DFT results

Crystal & Case & Method & Remark & E$_{seg}$ vs. substitutional solute in bulk Cu (E$_{seg}$ < 0: segregation favored) [eV] \\
\hline
Se-doped Cu Σ5 (310)[001] symmetric tilt grain boundary (fcc) & substituting for Cu 2.1 Å from the boundary plane, one solute atom per 0.81 nm² & r2SCAN meta-GGA & this method missed its lab check & -0.38 \\